First-principles data

unpassivated silicon (100) in the p(2×2) tilted-dimer structure, surface Si atom (bonded to 3 Si, and to C of the adsorbate; 0.3 Å below the adsorbate-free surface's top heavy atom; one of 2 alike) beside intact adsorbed phenol, surface coverage 0.85 nm⁻²
functional: r²SCAN+rVV10
minimum bond distance r_min(Si–Si): 2.36 Å
upper end of the Si–Si bond-length range: 2.38 Å
surface–adsorbate Si–C bond length: 1.96 Å